[ωB97M-V/SMD//B3LYP-D4 with no outer waters] aqueous [Ni(OH)2(H2O)4]⁺, octahedral, doublet: lowest Ni–OH WBI = 0.55, largest Wiberg index between nickel and any coordinated OH⁻ = 0.56, minimum Ni–water Wiberg bond order = 0.16, max. WBI(Ni–OH2) = 0.20